Simulation summary

Crystal, Symmetry, System, Theory, Remark, Result
RuCoPbO6, P312, "neutral He at an interstitial site (He(i)), 27-atom simulation cell, with respect to the elemental phases", DFT (PBEsol), -, ΔE_f 0.80 eV
AgIn5S4Se4, P-42m, "As incorporated on the Se sublattice (As(Se)), site fraction 1/8", r2SCAN+D3(BJ)-ATM, doubtful: it includes the strain energy of another functional's geometry, ΔE_sub 1.53 eV
monoclinic HfO2, P21/c, "Rh substituting for Hf, 1 in 8", PET-OMat-S (machine-learned potential), -, ΔE_sub 9.77 eV
ZrTiPt2Si2, P-4m2, "Ge incorporated on the Si sublattice (Ge(Si)) (site 2 of 2), site fraction 1/8", PBEsol+DMFT, -, largest lasting magnetic moment of any d shell in the paramagnetic regime 0.055 Bohr magnetons; largest equal-time local magnetic moment of any d shell 1.567 Bohr magnetons